According to HSE06, MgGaAlO4 (P4122) has a maximum directional lattice thermal conductivity κ_lat at T = 600 K (BTE with HSE06 force constants) of 16.53 W/m-K.